{"compound": "B2PBi", "space_group": "R3m, #160", "method": "DFT-LDA", "near-Fermi-level density of states (DOS, window half-width ≈ 0.2 eV) [states/eV per atom]": 0.046}
{"compound": "Ag2AlSn", "space_group": "P4/mmm, #123", "method": "HSE06 hybrid DFT", "near-Fermi-level density of states (DOS, window half-width ≈ 0.2 eV) [states/eV per atom]": 0.272}
{"compound": "Au2CrO2", "space_group": "P-3m1, #164", "system": "keeping the Ag2CrO2 lattice", "method": "r2SCAN+rVV10", "remark": "doubtful", "near-Fermi-level density of states (DOS, window half-width ≈ 0.2 eV) [states/eV per atom]": 0.351}
{"compound": "RbSr2Ca3", "space_group": "P4/mmm, #123", "method": "DFT (PBEsol)", "near-Fermi-level density of states (DOS, window half-width ≈ 0.2 eV) [states/eV per atom]": 1.096, "modulus of rigidity (Hill average) [GPa]": 6.22, "Hill-averaged Young's modulus [GPa]": 15.75, "C11 [GPa]": 25.00, "C12 [GPa]": -0.31, "C13 [GPa]": 8.83}
{"compound": "TaNb2TiN4", "space_group": "P3m1", "method": "N12", "near-Fermi-level density of states (DOS, window half-width ≈ 0.2 eV) [states/eV per atom]": 0.375}
{"compound": "MgPtGa3", "space_group": "I4mm", "method": "r2SCAN+SOC", "near-Fermi-level density of states (DOS, window half-width ≈ 0.2 eV) [states/eV per atom]": 0.317}
{"compound": "Hf2Se3Te", "space_group": "P3m1, #156", "system": "under uniaxial strain of -2.25% in the [1-100] direction, other dimensions fixed", "method": "optB88-vdW", "near-Fermi-level density of states (DOS, window half-width ≈ 0.2 eV) [states/eV per atom]": 0.192}
{"compound": "Ba2CoAuN", "space_group": "P4/mmm", "system": "at 3 GPa", "method": "DFT-LDA", "near-Fermi-level density of states (DOS, window half-width ≈ 0.2 eV) [states/eV per atom]": 0.418}
{"compound": "YC", "space_group": "Cmcm", "method": "DFT (PBEsol)", "near-Fermi-level density of states (DOS, window half-width ≈ 0.2 eV) [states/eV per atom]": 0.431, "avg. Fermi velocity v_F [10⁵ m/s]": 4.794, "Drude ħω_p (rms average over x, y and z) [eV]": 4.705, "⟨ρλ⟩ (orientational average) [10⁻¹⁶ Ω m²]": 13.45}
{"compound": "MoP", "space_group": "P63/mmc, #194", "method": "HSE06 hybrid DFT", "near-Fermi-level density of states (DOS, window half-width ≈ 0.2 eV) [states/eV per atom]": 0.317}
{"compound": "HfCu2Al", "space_group": "P63/mmc, #194", "system": "keeping the TiCu2Al lattice", "method": "LDA (VWN)", "near-Fermi-level density of states (DOS, window half-width ≈ 0.2 eV) [states/eV per atom]": 0.302}
{"compound": "Y2NiZnSi2", "space_group": "Pmm2, #25", "system": "at 10 GPa", "method": "HSE06 hybrid DFT", "near-Fermi-level density of states (DOS, window half-width ≈ 0.2 eV) [states/eV per atom]": 0.380}
{"compound": "BaIrO2", "space_group": "Cmcm", "method": "HSE06 hybrid DFT", "near-Fermi-level density of states (DOS, window half-width ≈ 0.2 eV) [states/eV per atom]": 0.346}
{"compound": "KSmSe2", "space_group": "R-3m, #166", "system": "at 1.5 GPa", "method": "WC", "near-Fermi-level density of states (DOS, window half-width ≈ 0.2 eV) [states/eV per atom]": 1.996, "avg. Fermi velocity v_F [10⁵ m/s]": 0.572, "spin polarization near the Fermi level [%]": 99.97, "highest spin moment of any atom [μB]": 5.312}
{"compound": "Rh2ZnSi", "space_group": "P4/mmm, #123", "system": "keeping the Rh2ZnAl lattice", "method": "AM05", "near-Fermi-level density of states (DOS, window half-width ≈ 0.2 eV) [states/eV per atom]": 0.350, "avg. Fermi velocity v_F [10⁵ m/s]": 4.780}
{"compound": "C49 HfGe2", "system": "(001) in-plane biaxial strain of -0.75%", "method": "DFT-LDA", "near-Fermi-level density of states (DOS, window half-width ≈ 0.2 eV) [states/eV per atom]": 0.275}